First-principles data

C in Fd-3m, Hg on C's site, charge -1, spin 1/2, about C3v symmetry, nucleus: C with 4 C at 1.49 to 1.57 Å, 1.49 Å from the atom with the most spin, mean of 3 alike | HSE06 hybrid DFT | principal ¹³C hyperfine value (smallest in size): -18.3 MHz | principal ¹³C hyperfine value (middle in size): -19.8 MHz | principal ¹³C hyperfine value (largest in size): -21.4 MHz | core-polarization part of the isotropic ¹³C hyperfine coupling: 1.92 MHz
4H-silicon carbide, Ag on the Si site, 4H polytype, charge +1, spin 1, on the hexagonal site of Si, about C1 symmetry, nucleus: C with 3 Si at 1.85 to 1.89 Å and 1 Ag at 2.12 Å, 3.51 Å from the atom with the most spin | HSE06 hybrid DFT | principal ¹³C hyperfine value (smallest in size): -1.02 MHz | principal ¹³C hyperfine value (middle in size): 1.72 MHz | principal ¹³C hyperfine value (largest in size): 41.6 MHz | core-polarization part of the isotropic ¹³C hyperfine coupling: -16.6 MHz